DFT results

At the DD-PBE0 on HSE06 geometries level, Sn on In's site next to a vacancy of In in InGaZnO4 (space group P2/m) (Ga and Zn ordered in rows, charge -1, spin 1/2, on the In site with 6 O at a mean 2.19 Å and the In site with 6 O at a mean 2.19 Å, about C1 symmetry, nucleus: Ga with 5 O at 1.87 to 2.16 Å, 4.8 Å from the atom with the most spin) shows a ⁶⁹Ga quadrupolar coupling constant CQ of 8.43 MHz and a ∫(ρ↑ − ρ↓) dV over the atom's Voronoi cell of 0.000 electrons.